DFT results

AlMgAg2Sc4 (R-3m, #166), under uniaxial strain of +2.25% in the [11-20] direction, other dimensions fixed | DFT (PBEsol) | N(E) within ~0.2 eV of EF: 1.073 states/eV per atom | strain-induced change in total energy: 4.105 meV/atom | σ_uniaxial (tensile > 0): 2.904 GPa